Computed values

CrSbTe in Pca21 | r2SCAN+rVV10 | ρ_calc: 6.85 g/cm3 | cohesion energy: 3.29 eV/atom
Rb3Co2O5 in Ama2 | r2SCAN+U | volume per atom: 20 A^3/atom
NaLi2Bi in Fm-3m | DFT (r2SCAN) | E_form: -0.6 eV/atom
Ba2LaNbO6 in C2/m | DFT (r2SCAN) | rigidity modulus: 43 GPa | modulus of elasticity: 115 GPa
Y3SbTe3 in R3m | r2SCAN+rVV10 | ρ_calc: 5.52 g/cm3 | energy relative to competing phases: 83 meV atom⁻¹ | cohesion energy: 4.86 eV/atom
Mn6Pd6Ge5 in P-62m | DFT (r2SCAN) | ρ_calc: 8.55 g/cm3 | energy relative to competing phases: 23 meV atom⁻¹ | cohesion energy: 4.12 eV/atom | total DOS at the Fermi energy: 0.41 per eV per atom
MgReO4 in C2/m | DFT (r2SCAN) | calculated direct band gap: 1.69 eV
HeCuF3 in R-3c | DFT (r2SCAN) | volume per atom: 10 A^3/atom
LiVMoO6 in Cm | DFT (PBE) | ρ_calc: 3.75 g/cm3 | energy relative to competing phases: 40 meV atom⁻¹ | cohesion energy: 5.71 eV/atom
Ca2Hf3Ta2O13 in P1 | DFT (r2SCAN) | calculated band gap E_g: 4.1 eV
AgSi2P3 in Imm2 | DFT (r2SCAN) | volume per atom: 19 A^3/atom
Hg2SiSe4 in I-4 | r2SCAN+rVV10 | net magnetization: 0.0 μB per atom
BeCN2 in R3m | r2SCAN+rVV10 | volume per atom: 9 A^3/atom
ordered LiIn0.5Ga0.5S2 in Pc | hybrid DFT (HSE06) | calculated direct band gap: 3.69 eV
Cs3Au2N3 in C2/m | DFT (r2SCAN) | first-step O2 uptake by mass: 0.8 %
Cr(BF4)F in C2 | r2SCAN+U | ρ_calc: 3.16 g/cm3 | energy relative to competing phases: -5 meV atom⁻¹
Sm3AuO6 in P-1 | DFT (r2SCAN) | E_form: -2.9 eV/atom
LaPaN3 in C2/m | DFT (r2SCAN) | volume per atom: 15 A^3/atom
CsCl-type VFe | DFT (PBE) | E_form: -0.1 eV/atom
EuMoO3N in Cc | DFT (r2SCAN) | volume per atom: 13 A^3/atom
Na3CuFeO4 in C2221, transition: Curie | r2SCAN linear response | paramagnetic Curie temperature θ_p from linear-response theory: -27 K | magnon bandwidth from linear-response theory: 337 meV | spin-wave stiffness D from linear response: 228 meV Å²
MgPd2In in Fm-3m | DFT (PBE) | volume per atom: 17 A^3/atom
zircon ThGeO4 | r2SCAN+rVV10 | ρ_calc: 7.14 g/cm3 | energy relative to competing phases: 19 meV atom⁻¹ | cohesion energy: 6.71 eV/atom; vs expt.: density = 7.08 g/cm³ (zircon (β), directly measured density)
Hf3Pt2Ge3 in Cmcm | DFT (r2SCAN) | volume per atom: 17 A^3/atom